First-principles data

[rev-vdW-DF2] CrSCl (Pmmn), -1% biaxial strain in the (001) plane: mean in-plane stress, positive in tension = -1.519 GPa
[PBEsol] orthorhombic AgCu4CoSn2 (No. 25), ε_biax = +2% in the (010) plane: mean in-plane stress, positive in tension = 3.898 GPa
[PBEsol] tetragonal SrCu2O2 (No. 141), ε_biax = -1.5% in the (100) plane (remark: doubtful): mean in-plane stress, positive in tension = -2.877 GPa
[r2SCAN] Li14MnCuO9 (P3), +2% biaxial strain in the (0001) plane: mean in-plane stress, positive in tension = 2.724 GPa
[HSE06] CoRu5Sn6 (C2/m), -1.2% biaxial strain in the (001) plane (remark: doubtful): mean in-plane stress, positive in tension = -2.821 GPa
[PBEsol] monoclinic LiAs3O8 (No. 12), ε_biax = -3% in the (001) plane: mean in-plane stress, positive in tension = -6.981 GPa
[r2SCAN] tetragonal SrCaPt4Sb4 (No. 99), under biaxial strain of +4.5% in the (001) plane, other dimensions fixed: mean in-plane stress, positive in tension = 7.127 GPa
[r2SCAN] orthorhombic VMnIrRh (No. 47), ε_biax = +4.5% in the (001) plane (remark: doubtful): mean in-plane stress, positive in tension = 9.816 GPa
[HSE06] tetragonal CaPdBN (No. 129), ε_biax = +3% in the (110) plane: mean in-plane stress, positive in tension = 6.961 GPa
[PBEsol] cubic FeZn6 (No. 225), ε_biax = +1% in the (111) plane: mean in-plane stress, positive in tension = 2.173 GPa
[PBEsol] ErTi2Ga4 (I4/mmm), +0.5% biaxial strain in the (001) plane (remark: doubtful: the cell may not be fully relaxed): mean in-plane stress, positive in tension = 1.455 GPa
[r2SCAN] Hf5RhRu4 (P4/mmm), -1% biaxial strain in the (001) plane: mean in-plane stress, positive in tension = -4.310 GPa
[r2SCAN] rhombohedral InGaZnO4 (No. 160), under biaxial strain of +3% in the (11-20) plane, other dimensions fixed: mean in-plane stress, positive in tension = 10.52 GPa
[r2SCAN] rhombohedral In6WO12 (No. 148), under biaxial strain of +1.5% in the (11-20) plane, other dimensions fixed: mean in-plane stress, positive in tension = 5.579 GPa
[PBEsol] cubic YNiSb (No. 216), ε_biax = +1.6% in the (001) plane (remark: doubtful): mean in-plane stress, positive in tension = 3.496 GPa
[MS2] Pb2SeS (P4/mmm), +1.5% biaxial strain in the (001) plane: mean in-plane stress, positive in tension = 2.011 GPa